Calculated properties

Calculations on an In atom (with a share of the trapped electrons; neighbours O at 2.12, 2.15, 2.19, 2.36 and 2.42 Å; nearest metal Zn at 2.78 Å; 4.71 Å from the defect) at interstitial H (charge -1; as a hydroxyl; nearest metals Ga at 2.3 Å, Zn at 2.5 Å, Zn at 2.5 Å, Zn at 2.5 Å and Ga at 2.6 Å) in amorphous oxide with a metal composition of In:Ga:Zn = 4:2:3 with DFT (r2SCAN) (remark: not checked against measurements; a learned potential made the glass; it may ionize in a larger cell; metals trap two of the electrons, and in HSE06 such forms are almost never as stable as charge +1; without the cell's charged background, about 0.2 eV higher per unit of positive charge; with the core hole its sign may differ) yield an In 1s binding energy shift in the initial-state approximation, relative to the In mean in the pristine film of -0.05 eV and an initial-state chemical shift of the In 1s XPS binding energy from the same atom's defect-free value of -0.01 eV. Calculations on an In atom (bonded to 5 O; 3.87 Å from the defect) at an O vacancy holding two H (charge 0; as two H on metals; the missing O was bonded to 2 In, 1 Ga and 1 Zn; nearest metals Ga at 1.8 Å, In at 2.2 Å, In at 2.3 Å, Zn at 2.3 Å and In at 3.6 Å) in amorphous InGaZnO4 (cooled at 270 K/ps) with DFT (r2SCAN) (remark: not checked against measurements; a learned potential made the glass; with the core hole its sign may differ) yield an In 1s binding energy shift in the initial-state approximation, relative to the In mean in the pristine film of -0.08 eV and an initial-state chemical shift of the In 1s XPS binding energy from the same atom's defect-free value of -0.01 eV. With DFT (r2SCAN), we obtain for an In atom (bonded to 6 O; 3.86 Å from the defect) at an O vacancy (charge 0; the missing O was bonded to 1 In, 1 Ga and 2 Zn; nearest metals In at 1.5 Å, Ga at 1.8 Å, Zn at 1.8 Å, Zn at 2.8 Å and Ga at 3.7 Å) in amorphous oxide with a metal composition of In:Ga:Zn = 2:1:1 (remark: not checked against measurements; a learned potential made the glass; with the core hole its sign may differ) an In 1s binding energy shift in the initial-state approximation, relative to the In mean in the pristine film of 0.15 eV and an initial-state chemical shift of the In 1s XPS binding energy from the same atom's defect-free value of -0.04 eV. Calculations on an In atom (bonded to 5 O; 3.03 Å from the defect) at interstitial H (charge -1; as a hydroxyl; nearest metals Zn at 2.4 Å, Ga at 2.5 Å, In at 2.5 Å, In at 3.0 Å and Ga at 3.2 Å) in amorphous oxide with a metal composition of In:Ga:Zn = 2:2:1 with DFT (r2SCAN) (remark: not checked against measurements; a learned potential made the glass; it may ionize in a larger cell; metals trap two of the electrons, and in HSE06 such forms are almost never as stable as charge +1; without the cell's charged background, about 0.2 eV higher per unit of positive charge; with the core hole its sign may differ) yield an In 1s binding energy shift in the initial-state approximation, relative to the In mean in the pristine film of 0.05 eV and an initial-state chemical shift of the In 1s XPS binding energy from the same atom's defect-free value of -0.17 eV. With DFT (r2SCAN), we obtain for an In atom (bonded to 5 O; 2.93 Å from the defect) at interstitial H (charge +1; as a hydroxyl; nearest metals Zn at 2.3 Å, In at 2.6 Å, In at 2.8 Å, In at 2.9 Å and Zn at 3.2 Å) in non-crystalline In-Zn oxide of metal composition In:Zn = 1:2 (remark: not checked against measurements; a learned potential made the glass; without the cell's charged background, about 0.2 eV higher per unit of positive charge; with the core hole its sign may differ) an In 1s binding energy shift in the initial-state approximation, relative to the In mean in the pristine film of 0.24 eV and an initial-state chemical shift of the In 1s XPS binding energy from the same atom's defect-free value of 0.10 eV. With DFT (r2SCAN), we obtain for an In atom (neighbours O at 2.03, 2.05, 2.06 and 2.12 Å; nearest metal In at 3.33 Å; 2.32 Å from the defect) at an O vacancy (charge +2; the missing O was bonded to 4 In; nearest metals In at 2.2 Å, In at 2.3 Å, In at 2.3 Å, In at 2.7 Å and In at 3.6 Å) in amorphous In2O3 (a-In2O3) (remark: not checked against measurements; a learned potential made the glass; includes a lasting rearrangement of the glass; without the cell's charged background, about 0.2 eV higher per unit of positive charge; with the core hole its sign may differ) an In 1s binding energy shift in the initial-state approximation, relative to the In mean in the pristine film of -0.01 eV and an initial-state chemical shift of the In 1s XPS binding energy from the same atom's defect-free value of -0.34 eV. Calculations on an In atom (bonded to 6 O; 3.28 Å from the defect) at an O vacancy holding one H (charge -1; as H on metal; the missing O was bonded to 2 In and 1 Ga; nearest metals In at 1.7 Å, In at 1.8 Å, In at 2.1 Å, In at 3.0 Å and In at 3.6 Å) in amorphous oxide with a metal composition of In:Ga:Zn = 4:1:1 with DFT (r2SCAN) (remark: not checked against measurements; a learned potential made the glass; it may ionize in a larger cell; metals trap two of the electrons, and in HSE06 such forms are almost never as stable as charge +1; without the cell's charged background, about 0.2 eV higher per unit of positive charge; with the core hole its sign may differ) yield an In 1s binding energy shift in the initial-state approximation, relative to the In mean in the pristine film of -0.28 eV and an initial-state chemical shift of the In 1s XPS binding energy from the same atom's defect-free value of 0.09 eV.